{"compound": "As3BN4", "space_group": "P-43m, #215", "method": "RPA@r2SCAN", "E_form [eV/atom]": 0.90}
{"compound": "NbAl4", "space_group": "R-3m, #166", "method": "HSE06", "E_form [eV/atom]": -0.07}